Simulation summary

compound & symmetry & system & functional & remark & result \\
\hline
bare Mo(110) surface & - & bis(acetylacetonato)dioxomolybdenum adsorbed on a full inhibitor layer of bis(dimethylamino)dimethylsilane (bound by SiMe2(NMe2)2 → SiC6H17N2* + ½ H2; 2.0 per nm²), lateral cell area: 1.54 nm² & rev-vdW-DF2//r²SCAN+rVV10 & not checked against measurements; it binds more strongly between the inhibitors; the adsorbed precursor is ionized, so this holds only at about one per cell & molecular E_ads, negative for exothermic adsorption -1.04 eV \\
oxidation by aqueous peracetic acid (PAA) of the Si-H bond in silicon modeled as a Si(SiH3)3-H cluster & - & oxidation in a single elementary step, 1 molar etchant, 3 more waters included explicitly & DLPNO-CCSD(T)/CBS//B3LYP-D4 plus ωB97M-V/SMD solvation & this method missed its lab check; B3LYP-D4 and ωB97M-V disagree, so the saddle may be misplaced & Δ‡G at 25 °C (greatest increase from the reactants or any preceding local minimum) 123.4 kJ mol⁻¹; log10 of the pseudo-first-order Eyring rate constant per bond in s⁻¹ at 25 °C and 1 mol/L etchant -8.8 \\
SrF2(111) & - & reaction Sr* + F* + H2(g) → SrH* + HF(g) at a top Sr atom (originally bonded to 7 F), 1.29 nm² cell & HSE06-D3(BJ)//r²SCAN+rVV10 & not checked against measurements & reaction energy of the ligand's uptake 2.30 eV \\
amorphous In-Ga-Zn oxide (In:Ga:Zn = 2:1:1) & - & O atom (bonded to 1 In and 3 Ga; 3.71 Å from the defect) at interstitial H (charge +1; as a hydroxyl; nearest metals Ga at 2.3 Å, In at 2.4 Å, Ga at 2.5 Å, Ga at 2.8 Å and In at 3.0 Å) & LAK on r²SCAN geometries & such values missed their lab check; a learned potential made the glass & C_Q (e²qQ/h) of ¹⁷O 2.13 MHz \\
gaseous C2Cl4 & - & name: tetrachloroethylene & CCSD(T)//ωB97X-D3(BJ) & - & VIE 9.55 eV; adiabatic ionization potential 9.28 eV; adiabatic electron affinity (AEA) 0.56 eV \\
α-GaN & - & interstitial O atom, spin magnetic moments of 1 and 0 μB in charge states -1 and -2, respectively, metastable in charge state -2 & DD-r²SCAN & one charge is never the lowest (negative U) & ΔQ in the one-dimensional configuration coordinate diagram (-1/-2) 3.02 amu^½ Å; maximum atomic displacement between charge states -1 and -2 0.44 angstrom \\
amorphous In-Ga-Zn oxide (In:Ga:Zn = 5:1:3) & - & O atom (bonded to 1 In, 1 Ga and 2 Zn; 3.41 Å from the defect) at an O vacancy (charge 0; the missing O was bonded to 3 In and 1 Ga; nearest metals In at 2.0 Å, In at 2.1 Å, In at 2.3 Å, Ga at 2.6 Å and In at 3.5 Å) & HSE06 on r²SCAN geometries & such values missed their lab check; a learned potential made the glass; it may ionize in a larger cell & C_Q (e²qQ/h) of ¹⁷O 3.54 MHz \\
amorphous Al2O3 with 7.2 OH per nm² & - & reaction Mo(MeCp)(CO)2(NO) → Mo(MeCp)(CO)(NO)* + CO (Mo(MeCp)(CO)2(NO) = dicarbonyl(methylcyclopentadienyl)(nitrosyl)molybdenum) at a full inhibitor layer of bis(dimethylamino)dimethylsilane (bound by SiMe2(NMe2)2 + H* → SiC4H12N* + C2H7N; 1.8 per nm²), 1.11 nm² cell, gas at 10 Pa & transition-state theory on optB88-vdW//r²SCAN+rVV10 & not checked against measurements; an unconfirmed saddle; one patch of a glass that a learned potential made; the slab has a lower form; with estimated vibrations & log10 k_fwd (k_fwd in s⁻¹, adsorbed reactant) at 250 °C -8.3 \\
amorphous In2O3 & - & O atom (bonded to 3 In; 3.10 Å from the defect) (the lower in coupling of 2 such) at an O vacancy holding one H (charge +1; as H on metal; the missing O was bonded to 3 In; nearest metals In at 2.1 Å, In at 2.3 Å, In at 3.1 Å, In at 3.7 Å and In at 3.9 Å) & LAK on r²SCAN geometries & such values missed their lab check; a learned potential made the glass; includes a lasting rearrangement of the glass & C_Q (e²qQ/h) of ¹⁷O -4.35 MHz \\
perovskite PbTiO3 & - & stress-free, space group P4mm, pseudocubic axes a ≤ b ≤ c & DFT (LDA) & this method missed its lab check; functionals give different forms of the perovskite cell & cell length a 3.859 angstrom; b-axis lattice constant 3.859 angstrom; lattice constant c 4.054 angstrom; V_cell/Z 60.37 Å³ \\
an extra Ir atom in fluorosilicate glass (SiOF) with 7% F & - & mean over cells' lowest sites & r²SCAN+rVV10 on r²SCAN geometries & not checked against measurements; the glass is a bond-switching model & (2+/+) defect level above the top of the valence band 1.34 eV; (+/0) defect level above the top of the valence band 2.36 eV; (0/−) defect level above the top of the valence band 4.35 eV \\
3C-SiC & F-43m & Y on C's site, charge +3, Y relaxed off the site, no free-carrier scattering, 1e20 defects/cm³ & r²SCAN + T-matrix and Boltzmann transport & this method missed its lab check on dopants that give free carriers; the defect's scattering is probably a little low & mean phonon-defect scattering rate τ⁻¹ at 2 THz from the force-constant perturbation VK alone 0.64 ns⁻¹; mean phonon-defect scattering rate τ⁻¹ at 3 THz from the force-constant perturbation VK alone 8.3 ns⁻¹; mean phonon-defect scattering rate τ⁻¹ at 4 THz from the force-constant perturbation VK alone 230 ns⁻¹; mean phonon-defect scattering rate τ⁻¹ at 6 THz from the force-constant perturbation VK alone 110 ns⁻¹; mean phonon-defect scattering rate τ⁻¹ at 8 THz from the force-constant perturbation VK alone 220 ns⁻¹; mean phonon-defect scattering rate τ⁻¹ at 12 THz from the force-constant perturbation VK alone 180 ns⁻¹ \\